Q: What does PBEsol on rescaled r2SCAN geometries give for an unsupported 3.1-nm-thick nanosheet with (0001) faces, made of trigonal Pd2Al3 (P-3m1) (slab of 30 atomic planes cleaved to leave Al 1.02 Å above the underlying Pd plane on each face, conduction along [1-100] at 300 K) (remark: not checked against measurements)?
A: The ballistic conductance normalised to width is 21.7 G₀/nm, the ballistic conductance per unit area is 0.545 ×10¹⁵ S/m², the ballistic conductance per area normalized to the bulk value is 0.957 and the conductivity ratio σ/σ_bulk assuming equal, constant relaxation times is 0.901.

Q: What does r2SCAN meta-GGA give for an unsupported 1.3-nm-thick nanosheet with (0001) faces, made of hexagonal TaN (P-6m2) (9 atomic layers, Ta-terminated on both sides, ordered F adlayer of 6.7 atoms/nm² on the top surface, T = 300 K, transport along [1-100]) (remark: not checked against measurements; a slightly lower magnetic state may exist)?
A: The ballistic conductance normalised to width is 5.21 G₀/nm, the ballistic conductance per unit area is 0.311 ×10¹⁵ S/m², the ballistic conductance per area normalized to the bulk value is 8.68 and the conductivity ratio σ/σ_bulk assuming equal, constant relaxation times is 7.13.

Task: estimate the r2SCAN meta-GGA result for a free-standing 1.14 nm thick (001) film of TaP (I41md) (8 atomic layers, unlike faces with the top one Ta-terminated, with 9 F atoms/nm² adsorbed in an ordered layer on the top face, 300 K, current along the more conductive in-plane <100> axis) (remark: not checked against measurements).
Answer: ballistic conductance normalised to width 6.96 G₀/nm, ballistic conductance per unit area 0.473 ×10¹⁵ S/m², ballistic conductance per area normalized to the bulk value 9.27 and conductivity ratio σ/σ_bulk assuming equal, constant relaxation times 8.30

Q: What does PBEsol on rescaled r2SCAN geometries give for an unsupported 0.61-nm-thick nanosheet with (11-20) faces, made of trigonal Cu2Al3 (P-3m1) (3-atomic-layer film with current flowing along [0001] at 300 K) (remark: not checked against measurements)?
A: The Sharvin conductance per unit width with EF shifted by -0.2 eV is 4.34 G₀/nm, the Sharvin conductance per unit width with EF shifted by -0.1 eV is 4.40 G₀/nm, the Sharvin conductance per unit width with EF shifted by +0.1 eV is 4.62 G₀/nm and the Sharvin conductance per unit width with EF shifted by +0.2 eV is 5.05 G₀/nm.